Computed values

aqueous cleavage of the Hf-O bond of Hf(OH)3-OZr(OH)3 (a cluster model of doped or mixed HfO2) by H2O2 (keeping its O-O bond), plus 3 explicit H2O, etchant conc. 1 M, route beginning with attachment of the incoming group to the metal
functional: ωB97M-V/SMD//B3LYP-D4
remark: this method missed its lab check; the metal has fewer neighbors than in many solids, so may react far more easily than its film; the metal may hold too few waters; ωB97M-V's barriers on metals are below measured ones; forms with a further bridge, which can be much lower, were left out
gas-phase electronic part of the Gibbs energy barrier at 25 °C: 36.9 kJ/mol
continuum solvation part of the Gibbs energy barrier at 25 °C: 23.7 kJ/mol
zero-point part of the Gibbs energy barrier at 25 °C: -4.7 kJ/mol
thermal enthalpy part of the Gibbs energy barrier at 25 °C: -1.8 kJ/mol
entropic (-TΔS) part of the Gibbs energy barrier at 25 °C: 3.1 kJ/mol

the aqueous cleavage of the In-As bond of In(OH)2(H2O)-AsH2 (a cluster model of InAs) by water, 3 further explicit waters, in pure water, hydrolysis
functional: ωB97M-V/SMD//B3LYP-D4
remark: this method missed its lab check; the metal has fewer neighbors than in many solids, so may react far more easily than its film; the metal may hold too few waters; ωB97M-V's barriers on metals are below measured ones
gas-phase electronic part of the Gibbs energy barrier at 25 °C: 173.2 kJ/mol
continuum solvation part of the Gibbs energy barrier at 25 °C: -50.7 kJ/mol
zero-point part of the Gibbs energy barrier at 25 °C: -22.5 kJ/mol
thermal enthalpy part of the Gibbs energy barrier at 25 °C: 1.2 kJ/mol
entropic (-TΔS) part of the Gibbs energy barrier at 25 °C: -2.4 kJ/mol

wet chemical oxidation of the Si-Si bond of Si(SiH3)3-SiH3 (Si cluster model) with aqueous H2O2, 1 M etchant, +3 explicit H2O, multi-step oxidation
functional: ωB97M-V/SMD//B3LYP-D4
remark: this method missed its lab check
gas-phase electronic part of the Gibbs energy barrier at 25 °C: 62.2 kJ/mol
continuum solvation part of the Gibbs energy barrier at 25 °C: 8.0 kJ/mol
zero-point part of the Gibbs energy barrier at 25 °C: 0.7 kJ/mol
thermal enthalpy part of the Gibbs energy barrier at 25 °C: -3.9 kJ/mol
entropic (-TΔS) part of the Gibbs energy barrier at 25 °C: 61.5 kJ/mol

wet chemical oxidation of the Ga-P bond in GaP (cluster model Ga(OH)2(H2O)-PH2) by aqueous H2O2, 1 M etchant, +3 explicit H2O, multi-step oxidation
functional: ωB97M-V/SMD//B3LYP-D4
remark: this method missed its lab check; probably too high, as this functional overestimates saddles with a long O-O bond; the metal has fewer neighbors than in many solids, so may react far more easily than its film; the metal may hold too few waters; ωB97M-V's barriers on metals are below measured ones
gas-phase electronic part of the Gibbs energy barrier at 25 °C: 135.4 kJ/mol
continuum solvation part of the Gibbs energy barrier at 25 °C: -8.1 kJ/mol
zero-point part of the Gibbs energy barrier at 25 °C: -7.6 kJ/mol
thermal enthalpy part of the Gibbs energy barrier at 25 °C: 0.7 kJ/mol
entropic (-TΔS) part of the Gibbs energy barrier at 25 °C: -0.6 kJ/mol

the aqueous cleavage of the Si-O bond of SiF2-O in the ring SiF2O(SiH2O) (a cluster model of strained SiO2) by water, 3 further explicit waters, in pure water, associative path
functional: ωB97M-V/SMD//B3LYP-D4
remark: this method missed its lab check; rough, as its top isn't a saddle
gas-phase electronic part of the Gibbs energy barrier at 25 °C: -12.0 kJ/mol
continuum solvation part of the Gibbs energy barrier at 25 °C: -4.4 kJ/mol
zero-point part of the Gibbs energy barrier at 25 °C: 4.6 kJ/mol
thermal enthalpy part of the Gibbs energy barrier at 25 °C: 4.2 kJ/mol
entropic (-TΔS) part of the Gibbs energy barrier at 25 °C: 33.3 kJ/mol

Si–Si cleavage in SiH3-SiH3 (Si cluster model, etching species: HF, solvent: water), associative pathway, 3 additional explicit waters, etchant concentration 1 mol/L
functional: ωB97M-V/SMD//B3LYP-D4
remark: this method missed its lab check
gas-phase electronic part of the Gibbs energy barrier at 25 °C: 123.8 kJ/mol
continuum solvation part of the Gibbs energy barrier at 25 °C: -54.7 kJ/mol
zero-point part of the Gibbs energy barrier at 25 °C: -3.5 kJ/mol
thermal enthalpy part of the Gibbs energy barrier at 25 °C: 1.2 kJ/mol
entropic (-TΔS) part of the Gibbs energy barrier at 25 °C: 41.4 kJ/mol

the aqueous cleavage of the Si-H bond of SiH(SiH3)2-H (a cluster model of silicon) by OH⁻, 6 further explicit waters, etchant at 1 mol/L, associative path
functional: ωB97M-V/SMD//B3LYP-D4
remark: this method missed its lab check
gas-phase electronic part of the Gibbs energy barrier at 25 °C: 12.4 kJ/mol
continuum solvation part of the Gibbs energy barrier at 25 °C: 11.2 kJ/mol
zero-point part of the Gibbs energy barrier at 25 °C: -4.0 kJ/mol
thermal enthalpy part of the Gibbs energy barrier at 25 °C: 1.7 kJ/mol
entropic (-TΔS) part of the Gibbs energy barrier at 25 °C: 47.8 kJ/mol

HF-mediated Ga–P bond scission in the GaP model cluster Ga(OH)2(H2O)-PH2 in water, plus 6 explicit H2O, etchant conc. 1 M, route beginning with attachment of the incoming group to the metal
functional: ωB97M-V/SMD//B3LYP-D4
remark: this method missed its lab check; the metal has fewer neighbors than in many solids, so may react far more easily than its film; the metal may hold too few waters; ωB97M-V's barriers on metals are below measured ones
gas-phase electronic part of the Gibbs energy barrier at 25 °C: 101.7 kJ/mol
continuum solvation part of the Gibbs energy barrier at 25 °C: -21.4 kJ/mol
zero-point part of the Gibbs energy barrier at 25 °C: -11.4 kJ/mol
thermal enthalpy part of the Gibbs energy barrier at 25 °C: -1.7 kJ/mol
entropic (-TΔS) part of the Gibbs energy barrier at 25 °C: 4.7 kJ/mol

B–O bond scission by HF(aq) in the BF2-OSi(OH)3 cluster model of borosilicate glass, associative pathway, 3 additional explicit waters, etchant concentration 1 mol/L
functional: ωB97M-V/SMD//B3LYP-D4
remark: this method missed its lab check; rough, as its top isn't a saddle
gas-phase electronic part of the Gibbs energy barrier at 25 °C: 80.5 kJ/mol
continuum solvation part of the Gibbs energy barrier at 25 °C: 14.4 kJ/mol
zero-point part of the Gibbs energy barrier at 25 °C: -5.8 kJ/mol
thermal enthalpy part of the Gibbs energy barrier at 25 °C: 4.5 kJ/mol
entropic (-TΔS) part of the Gibbs energy barrier at 25 °C: -10.1 kJ/mol

breaking of the Ga-P bond in a cluster model of GaP, GaCl2(H2O)-PH2, on reaction with OH⁻ in the aqueous phase, hydrolysis in 1 M etchant with 3 extra explicit solvent waters
functional: ωB97M-V/SMD//B3LYP-D4
remark: this method missed its lab check; the metal has fewer neighbors than in many solids, so may react far more easily than its film; the metal may hold too few waters; ωB97M-V's barriers on metals are below measured ones
gas-phase electronic part of the Gibbs energy barrier at 25 °C: 138.6 kJ/mol
continuum solvation part of the Gibbs energy barrier at 25 °C: -24.3 kJ/mol
zero-point part of the Gibbs energy barrier at 25 °C: -6.9 kJ/mol
thermal enthalpy part of the Gibbs energy barrier at 25 °C: -1.3 kJ/mol
entropic (-TΔS) part of the Gibbs energy barrier at 25 °C: 1.7 kJ/mol

the aqueous cleavage of the Si-N bond of Si(NH2)2(OH)-NHSiH3 (a cluster model of silicon nitride) by HCl, 3 further explicit waters, etchant at 1 mol/L, its parts already together, associative path
functional: ωB97M-V/SMD//B3LYP-D4
remark: this method missed its lab check; probably overstates the barrier, as another protonated group would leave first; ωB97M-V's Si-N barriers are far below those from measured etch rates
gas-phase electronic part of the Gibbs energy barrier at 25 °C: 115.7 kJ/mol
continuum solvation part of the Gibbs energy barrier at 25 °C: -21.7 kJ/mol
zero-point part of the Gibbs energy barrier at 25 °C: 2.1 kJ/mol
thermal enthalpy part of the Gibbs energy barrier at 25 °C: -4.1 kJ/mol
entropic (-TΔS) part of the Gibbs energy barrier at 25 °C: 11.0 kJ/mol

aqueous cleavage of the Si-N bond of Si(OH)2-NH in the ring Si(OH)2NH(SiH2NH)2 (a cluster model of silicon nitride) by F⁻, associative pathway, 3 additional explicit waters, etchant concentration 1 mol/L
functional: ωB97M-V/SMD//B3LYP-D4
remark: this method missed its lab check; ωB97M-V's Si-N barriers are far below those from measured etch rates
gas-phase electronic part of the Gibbs energy barrier at 25 °C: -76.3 kJ/mol
continuum solvation part of the Gibbs energy barrier at 25 °C: 71.1 kJ/mol
zero-point part of the Gibbs energy barrier at 25 °C: 8.9 kJ/mol
thermal enthalpy part of the Gibbs energy barrier at 25 °C: -7.5 kJ/mol
entropic (-TΔS) part of the Gibbs energy barrier at 25 °C: 72.4 kJ/mol